Crystal & Space group & System & Functional & Remark & Result \\
\hline
(0 1 0) Ba$_{2}$SrIn$_{2}$As$_{4}$ surface & C2/m & 6.5 Å film & LDA & - & electron affinity (EA) 2.95 eV \\
Ga$_{5}$AlAs$_{4}$Sb$_{2}$ & Pmm2 & Si incorporated on the Ga sublattice (Si$_\text{Ga}$) (site 2 of 5), 1 in 10 & r²SCAN & - & calculated maximum gap around the Fermi energy 0.404 eV; calculated occupied-unoccupied gap 0.000 eV \\
Mg$_{4}$Cu$_{3}$Ge & C2/m & - & PET-OMat-S (machine-learned potential) & - & volume 16.4 Å3/atom \\
BeZnS$_{2}$ & Pna2$_{1}$ & neutral Zn vacancy (V$_\text{Zn}$), 32-atom cell & r2SCAN+D3(BJ) & doubtful: the moment doesn't fit the electron count, so bands are partly filled on this k-mesh & total spin moment per cell 1.852 Bohr magnetons; largest local magnetic moment (spin contribution) 0.221 Bohr magnetons \\
Sn3ZnO4 & Amm2 & sheet, 1 layer & r²SCAN & doubtful & electron affinity (EA) 2.22 eV \\
Hf$_{2}$TiSe$_{4}$Te$_{2}$ & C2/m & two-dimensional structure, 1 layer & optB86b-vdW & - & density of states within about 0.2 eV of the Fermi energy 0.284 states/eV per atom \\
ZrPtSi & P63mc & (10-10) surface, 3.6 Å film & PBEsol & - & surface energy γ 2.27 J/m2 \\
GaAl4BP6 & P1 & Pb substituting for Al (site 2 of 4), 1 in 8 & HSE06 & - & calculated maximum gap around the Fermi energy 0.802 eV; calculated occupied-unoccupied gap 0.000 eV \\
Ni$_{5}$GeSi & P4/mmm & Al incorporated on the Ge sublattice (Al$_\text{Ge}$), 1 in 4 & HSE06 & - & substitution energy E$_{sub}$ -0.55 eV \\
Zr2Pd9Cu & P4/mmm & neutral Pd vacancy (site 4 of 4), 24-atom cell & rMS-RPBEl & - & density of states within about 0.4 eV of the Fermi energy 0.611 states/eV per atom \\
Pb$_{2}$Sn$_{4}$S$_{3}$Se$_{3}$ & P-3m1 & - & PBEsol & - & volume 25.6 Å3/atom \\
Zn$_{7}$S$_{4}$Te$_{3}$ & R3m & neutral Cu in an interstitial position (Cu$_\text{i}$), 42-atom cell & r2SCAN+rVV10 & doubtful: the moment doesn't fit the electron count, so bands are partly filled on this k-mesh & calculated maximum gap around the Fermi energy 0.691 eV; calculated occupied-unoccupied gap 0.000 eV \\
PtIn4 & P4/nbm & - & r²SCAN & doubtful: it includes the strain energy of another functional's geometry & formation energy per atom -0.32 eV/atom \\
RhPd$_{4}$Pt$_{4}$ & Cm & - & vdW-DF-C09 & doubtful: it includes the strain energy of another functional's geometry & ΔH$_{mix}$ relative to RhPt$_{8}$ (I4/mmm) and RhPd$_{8}$ (I4/mmm) -21.15 meV/atom \\
ordered AlP$_{0.25}$As$_{0.75}$ & R3m & neutral Al vacancy (V$_\text{Al}$) (site 1 of 4), 32-atom cell & rSCAN & - & calculated occupied-unoccupied gap 0.000 eV \\
La$_{3}$Co$_{3}$Bi & P6$_{3}$/m & - & r²SCAN & - & formation energy per atom -0.32 eV/atom \\